Calculated properties

We ran PET-OMat-S (machine-learned potential) on tetragonal V<sub>4</sub>CrMn (No. 123) and found that its bulk modulus is 204 GPa.
We ran HSE03 on monoclinic In<sub>3</sub>AlP<sub>3</sub>Sb (No. 6) and found that its calculated smallest direct gap is 0.387 eV.
When NiAgSn6 (R-3) is calculated with MVS, the density of states within about 0.4 eV of the Fermi level is 0.392 states/eV per atom.
We ran DFT-r2SCAN on rhombohedral RbScSSe (No. 160) and found that its electron effective mass is 0.68 m_e.